Compound	Symmetry	System	Method	Remark	Result
amorphous InGaZnO4 (cooled at 3 K/ps)	-	Zn atom (bonded to 4 O; 3.96 Å from the defect) at an O vacancy holding one H (charge -1; as H on metal; the missing O was bonded to 2 In, 1 Ga and 1 Zn; nearest metals Zn at 1.7 Å, Ga at 1.7 Å, In at 2.0 Å, In at 2.3 Å and Zn at 3.2 Å)	DFT (r2SCAN)	such values missed their lab check; a learned potential made the glass; it may ionize in a larger cell; metals trap two of the electrons, and in HSE06 such forms are almost never as stable as charge +1	QCC C_Q for Zn-67 -20.6 MHz; quadrupolar asymmetry parameter ηQ 0.38
Lu2Ni12As7	#174	after r2SCAN structural relaxation	PBEsol + Boltzmann transport with a constant mean free path	not checked against measurements	relative resistivity change in a transverse magnetic field (orbital effect, averaged over three axes, B times mean free path of 100 T nm) 2.8 %; relative resistivity change in a transverse magnetic field (orbital effect, averaged over three axes, B times mean free path of 1000 T nm) 87 %; three-axis-averaged longitudinal orbital magnetoresistance at Bλ = 100 T·nm 1.3 %; three-axis-averaged longitudinal orbital magnetoresistance at Bλ = 1000 T·nm 24 %
wurtzite-type AlN with boron substituted on 8.33% of the cation sites	-	film orientation (0001), -2% biaxial strain, Al44B4N48 simulation cell, one quasi-random structure	DFT (PBEsol)	not checked against measurements	lattice constant a 3.008 Å; lattice constant c 4.972 Å
In2O3(111) (bixbyite, clean surface)	-	surface In atom (bonded to 5 O, and to S of the adsorbate; 0.8 Å below the adsorbate-free surface's top heavy atom; one of 2 alike) beside reacted EtSH (split into C2H5S (on In) and H (on O)), coverage 0.56 × 10¹⁴ cm⁻²	HSE06 ΔSCF on r2SCAN+rVV10 geometries	its lab check passed, but had no case like this; its calibration, in a metal, may not carry over; other products may be lower	In 3d5/2 binding energy (referenced to the vacuum level of the adsorbate-free surface, calibrated to one measured line) 449.41 eV